Calculated properties

| Compound | System | Theory | Remark | Average interatomic distance in the bonds that stretch [Å] |
|---|---|---|---|---|
| α-cristobalite SiO2(101) with a single-silanol density of 4.9 nm⁻² | band of the C-H stretch of CH2 bonded to two C (the higher in wavenumber of 2 such; one mode per cell) at the reacting site after the step Ru(chd)(CO)3 → Ru(chd)(CO)2* + CO (chd = 1,3-cyclohexadiene), 1.6 nm² cell | rev-vdW-DF2 | the product may have lower forms | 1.103 |